{"formula": "W (tungsten)", "sg": "Im-3m", "case": "ordered alloy with In on 1 of 16 W sites, neutral W15In supercell, space group Pm-3m, uniaxial tension along [100], transverse stresses relaxed", "xc": "r2SCAN", "volume change (at 1% tensile strain) [%]": 0.4, "volume change (at 2.5% tensile strain) [%]": 1.0, "volume change (at 5% tensile strain) [%]": 2.0, "volume change (at 7.5% tensile strain) [%]": 2.8, "volume change (at 10% tensile strain) [%]": 3.4, "volume change (at 12.5% tensile strain) [%]": 3.9}
{"formula": "Cu", "sg": "Fm-3m", "case": "ordered alloy with W on 1 of 16 Cu sites, neutral Cu15W cell of symmetry Im-3m, in tension along [110], other stresses relaxed", "xc": "r2SCAN", "volume change (at 8.1% tensile strain) [%]": 1.2, "volume change (at 8.8% tensile strain) [%]": 1.2, "volume change (at 10% tensile strain) [%]": 1.0}